Q: What does TM give for Cu3Au-type TiIr₃ (at p = 2 GPa)?
A: The density of states within about 0.2 eV of the Fermi level is 0.671 states/eV per atom and the mean Fermi velocity is 4.748 10⁵ m/s.

Q: What does DFT (PBEsol) give for W₂Ru (P4/mmm)?
A: The density of states within about 0.2 eV of the Fermi level is 1.129 states/eV per atom, the Drude plasma energy (mean over directions) is 5.362 eV, the Drude plasma energy (in the basal plane) is 5.353 eV, the Drude plasma energy (along c) is 5.380 eV, the resistivity times mean free path, ρλ (mean over directions) is 7.289 10⁻¹⁶ Ω m² and the resistivity times mean free path, ρλ (in the basal plane) is 6.870 10⁻¹⁶ Ω m².